Computed values

Compound; Symmetry; System; Theory; Strain component in the direction normal to (110) [%]
Ti8Fe6IrPt; No. 139; (110) in-plane biaxial strain of -1%; r2SCAN meta-GGA; 0.840
ordered Hf0.5Zr0.5ZnGa2; No. 139; (110) in-plane biaxial strain of -0.5%; r2SCAN meta-GGA; 0.300